Computed values

orthorhombic copper vanadium telluride Cu3VTe4 in Fmm2; r²SCAN; magnetic moment: 0.00 μB/atom
orthorhombic cesium lithium vanadium sulfide Cs2LiVS4 in Fddd; r2SCAN+rVV10; magnetic moment: 0.00 μB/atom